formula & symmetry & theory & shear modulus [GPa] & Young's modulus [GPa] \\
\hline
Sc4MgTiOs4 & P4/m, no. 83 & PBEsol & 63 & 165 \\